orthorhombic Ag4As3Ba2Sb [C222]; DFT-PBEsol; density of electronic states g(E) within roughly 0.4 eV on either side of the Fermi level 0.304 states/eV per atom
Nb5Ru6Pd [Immm]; DFT-PBEsol; density of electronic states g(E) within roughly 0.4 eV on either side of the Fermi level 0.775 states/eV per atom; Hill-averaged shear modulus GH 78.86 GPa; isotropic Young's modulus in the Voigt–Reuss–Hill (VRH) scheme 214.3 GPa; νH 0.359; polycrystalline P-wave velocity 5.794 km/s; transverse acoustic velocity vT in polycrystalline form 2.717 km/s
trigonal Ag3Al3Cu2 [P3m1], neutral missing Cu atom (v_Cu) (next to 3 Ag and 9 Cu), cell size N_atoms = 32; DFT-HSE06; density of electronic states g(E) within roughly 0.4 eV on either side of the Fermi level 0.241 states/eV per atom
tetragonal AlNiPPd4 [P4/mmm]; DFT-r2SCAN; density of electronic states g(E) within roughly 0.4 eV on either side of the Fermi level 0.245 states/eV per atom
tetragonal Al5Ni3Pt2 [P4/mmm]; DFT-r2SCAN; density of electronic states g(E) within roughly 0.4 eV on either side of the Fermi level 0.386 states/eV per atom
hexagonal NbPd6Ta [P-6m2]; DFT-HSE06; density of electronic states g(E) within roughly 0.4 eV on either side of the Fermi level 0.363 states/eV per atom; Hill-averaged shear modulus GH 92.84 GPa; isotropic Young's modulus in the Voigt–Reuss–Hill (VRH) scheme 244.3 GPa; maximum phonon frequency at Γ (simulation cell) 241.3 cm-1; νH 0.316; polycrystalline P-wave velocity 5.254 km/s
tetragonal InLa2Pd3Sn4 [P-4m2], neutral antisite In on the Sn sublattice (In_Sn) (site 1 of 3), cell size N_atoms = 30; DFT-r2SCAN; density of electronic states g(E) within roughly 0.4 eV on either side of the Fermi level 0.371 states/eV per atom
tetragonal Al4Ni3Pt [I4/mmm], neutral antisite Al on the Pt sublattice (Al_Pt), cell size N_atoms = 32; HSEsol; density of electronic states g(E) within roughly 0.4 eV on either side of the Fermi level 0.278 states/eV per atom
monoclinic Co3Ni2O8 [C2/m], neutral missing O atom (v_O) (next to 2 Co and 1 Ni), cell size N_atoms = 26; DFT-r2SCAN (remark: doubtful: the average over energy may be far from the value at the Fermi level itself, and can even change the other way); density of electronic states g(E) within roughly 0.4 eV on either side of the Fermi level 0.451 states/eV per atom; spin polarization P close to the Fermi level 11.60 %
monoclinic Ag7Al5Y [C2]; MS0; density of electronic states g(E) within roughly 0.4 eV on either side of the Fermi level 0.284 states/eV per atom
tetragonal CoMn2Ni9 [P4/mmm], Mo at the Mn position (Mo_Mn), 1/8 substitution; r2SCAN+rVV10; density of electronic states g(E) within roughly 0.4 eV on either side of the Fermi level 0.766 states/eV per atom; spin polarization P close to the Fermi level -46.76 %; net spin magnetization integrated over the cell 58.3 μ_B; largest on-site spin moment 3.709 μ_B
rhombohedral InNTi2 [R-3m], Al at the In position (Al_In), 1/7 substitution; DFT-r2SCAN; density of electronic states g(E) within roughly 0.4 eV on either side of the Fermi level 0.535 states/eV per atom